Calculated properties

When (111) cleavage with Se replacing Rh atoms at the fracture plane in Rh in Fm-3m, no. 225 (selenium sheet concentration 4.0/nm², equivalent to 1 in every 4 primitive planar cells, neutral supercell, split at an interlayer distance of 2.19 Å) is calculated with r²SCAN (remark: r2SCAN probably overstates the clean faces' magnetism), the largest local moment μ_max for a cleavage gap opened by 2.2 Å without relaxation is 0.44 μB and the maximum local magnetic moment at large rigid separation is 0.46 μB.

When the Ga_{Mg}–Sc_{Mg} pair in MgO (lowest-energy configuration for each charge state) is calculated with HSE06 (remark: the pair may not be bound; not checked against measurements), the (+2/0) charge transition level above the VBM at -1.5% hydrostatic volume change is 5.227 eV, the (+2/0) charge transition level above the VBM at +1.5% hydrostatic volume change is 5.075 eV, the thermodynamic transition level +2/0 above the valence band edge for -2% biaxial strain on (001), in the most stable defect orientation is 5.246 eV, the thermodynamic transition level +2/0 above the valence band edge for +2% biaxial strain on (001), in the most stable defect orientation is 4.992 eV, the thermodynamic transition level (+2/0) relative to the valence band maximum, uniaxial stress along [110] giving -1% strain, energetically preferred orientation is 5.127 eV and the thermodynamic transition level (+2/0) relative to the valence band maximum, uniaxial stress along [110] giving +1% strain, energetically preferred orientation is 5.053 eV.